Calculated properties

- ordered Ta<sub>0.5</sub>Nb<sub>0.5</sub>C (110) surface (P4/mmm, no. 123), 4.4 Å thick film: GGA-PBEsol mean nearest-neighbour (NN) spacing 2.131 Å, z<sub>max</sub> − z<sub>min</sub> of the slab's atomic positions 2.265 Å, closest atom–atom distance 2.115 Å
- CuPt-ordered In<sub>0.5</sub>Al<sub>0.5</sub>P, Cd<sub>In</sub>, 1 out of 13: GGA-PBE theoretical largest gap near E<sub>F</sub> 1.330 eV, theoretical electronic gap between occupied and empty levels 0.000 eV; vs expt.: In0.5Al0.5P (alloy, F-43m): smallest direct gap 2.61 eV (film, 6e+17 carriers per cm³, p-type cladding layer in laser structure, photoreflectance)
- α-Si3N4 (P31c), V substituting for Si (site 1 of 2), 1 in 12: PET-OMat-S (machine-learned potential) energy of substitution 1.82 eV
- PtSeTe (P-3m1, no. 164): GGA-PBEsol formation enthalpy -0.39 eV atom⁻¹
- Sb<sub>2</sub>Se<sub>3</sub> (Pnma, no. 62), sheet, 2L: HSE06@PBE CBM depth below vacuum 4.05 eV; vs expt.: Sb2Se3 (Pnma): electron affinity 4.15 eV
- BeFeNi2 (P4/mmm), (110) surface, 5.4 Å film: GGA-PBE mean nearest-neighbour (NN) spacing 2.291 Å, z<sub>max</sub> − z<sub>min</sub> of the slab's atomic positions 3.549 Å, closest atom–atom distance 2.205 Å
- ordered Si<sub>0.5</sub>Ge<sub>0.5</sub> (0001) surface (R-3m, no. 166), 19.4 Å thick hydrogen-passivated film: PBE0@PBE IP 5.19 eV
- NbVW<sub>2</sub>S<sub>7</sub>Se (Pm, no. 6): PBE+D3(BJ) E<sub>mix</sub> (ref. Nb<sub>2</sub>W<sub>2</sub>S<sub>7</sub>Se and V<sub>2</sub>W<sub>2</sub>S<sub>7</sub>Se, both Pm) 8.862 meV/atom
- Al3Ga3As4P2 (Cm): r2SCAN+D3(BJ) (remark: doubtful: it includes the strain energy of another functional's geometry) E<sub>mix</sub> (ref. AlGaAs<sub>2</sub> and AlGaP<sub>2</sub>, both Cm) 12.54 meV/atom
- Fe<sub>4</sub>Ni (I4/m, no. 87): PET-OMat-S (machine-learned potential) (remark: without LO-TO splitting) highest Γ-point phonon frequency 286 cm-1
- ordered Hf<sub>0.5</sub>Ti<sub>0.5</sub>S<sub>2</sub> (C2/c, no. 15), sheet, 2L: LDA CBM depth below vacuum 5.87 eV
- Pb<sub>4</sub>SnSe<sub>5</sub> (R-3m, no. 166): GGA-PBEsol formation enthalpy -0.52 eV atom⁻¹